Calculated properties

Crystal, Space group, Case, expt., Functional, Remark, Result
Ge4Si11C, Cm, "neutral Ge vacancy (site 2 of 4), 32-atom cell, from the pure elements", -, DFT-r2SCAN, -, formation energy 2.98 eV
MoPd₂, #71, -, -, DFT-r2SCAN, -, volume 14.9 Å³/atom
Zr₂Ti₄NbN₇, #71, "Ti-site Mn (site 1 of 2), 12.5% Mn", -, DFT-HSE06, -, density of states within about 0.4 eV of the Fermi level 0.287 states/eV per atom; spin polarisation near the Fermi level -1.58 %; net spin moment of the cell 4.542 μB; largest spin moment on one atom 4.187 μB
TiO₂-II (110), -, 7.0 Å film, "TiO2 (rutile, P42/mnm): mean surface energy 2.2 J/m² (calorimetry)", DFT-HSE06, -, surface energy 0.86 J/m2
MoPt₃Cu₂ (110), #123, 11.7 Å film, -, DFT-PBEsol, -, density of states within about 0.2 eV of the Fermi level 0.801 states/eV per atom
chalcopyrite CdGeP₂, #122, "Ge-site Ta, 1 in 8", -, DFT-r2SCAN, -, theoretical gap between filled and empty levels 0.195 eV
W₃RuIr₂ (110), #123, 7.8 Å film, -, DFT-r2SCAN, -, theoretical band gap 0.00 eV
Ba₃SrNb₂O₉, #164, "Nb-site Cr, 1 in 4", -, r²SCAN+rVV10, -, net spin moment of the cell 1 μB; largest spin moment on one atom 1.005 μB
K₂CdPbO₄, #10, "neutral H in an interstitial position, 32-atom cell, from the pure elements", -, DFT-r2SCAN, -, formation energy 0.04 eV
Sc₂InAlC, #123, -, -, DFT-HSE06, -, bulk modulus 111 GPa
GeSbTe₃, -, "Ge-site As in a sheet, 25% As", -, DFT-r2SCAN, doubtful, density of states within about 0.4 eV of the Fermi level 0.433 states/eV per atom
ScAgSn, P63mc, "(10-10) surface, 15.8 Å film", -, DFT-HSE06, doubtful: it includes the strain energy of another functional's geometry, surface energy 1.32 J/m2
Sc₄Zn, #139, -, -, DFT-PBEsol, -, formation energy -0.12 eV/atom
Ca2PtAu, P4/mmm, "(110) surface, 7.4 Å film", -, optB88-vdW, doubtful, density of states within about 0.2 eV of the Fermi level 0.325 states/eV per atom
TlInAl₂Po₄, #97, -, -, r²SCAN0, doubtful: it includes the strain energy of another functional's geometry, energy of mixing from TlAlPo2 and InAlPo2 in the I4/mcm structure 1.182 meV/atom
ordered Mg₀.₂₅Cd₀.₅Zn₀.₂₅O, #8, -, -, SevenNet-l3i5 (machine-learned potential), -, shear modulus (Hill average) 28.00 GPa; Young's modulus (Hill average) 77.18 GPa; Poisson's ratio (Hill average) 0.378
MoNi2Si2, P4/mbm, "Sb substituting for Si, 1 in 12", -, DFT (LDA), doubtful: it includes the strain energy of another functional's geometry, substitution energy 2.71 eV
AgCuSb, #129, -, -, DFT-PBEsol, without LO-TO splitting, highest zone-center phonon frequency 178 cm-1
ordered Mg₀.₂₅Zn₀.₇₅O, -, "slab cut parallel to the (100) plane, about 11 Å thick, with Sn for the outermost Zn", -, DFT-r2SCAN, -, ionization energy 4.76 eV
Ga3Al4N7, Cm, "Fe substituting for Ga (site 3 of 3), 1 in 6", -, DFT-r2SCAN, -, net spin moment of the cell 5 μB; largest spin moment on one atom 3.717 μB
TiVN (11-20), #156, 8.7 Å film, -, optB88-vdW, -, density of states within about 0.2 eV of the Fermi level 0.647 states/eV per atom; spin polarisation near the Fermi level 9.57 %; largest spin moment on one atom 0.865 μB
GaAl₂As₃ (10-10), #186, 6.9 Å film, -, DFT-PBEsol, -, ionization energy 5.25 eV
TaNb₂MoS₈, #187, -, -, HSE06+D3(BJ), -, density of states within about 0.4 eV of the Fermi level 0.197 states/eV per atom; spin polarisation near the Fermi level -60.21 %; largest spin moment on one atom 0.561 μB
ordered In₀.₇₅Ga₀.₂₅P₀.₂₅Sb₀.₇₅ (010), #8, 4.4 Å film, -, DFT-HSE06, -, electron affinity 3.48 eV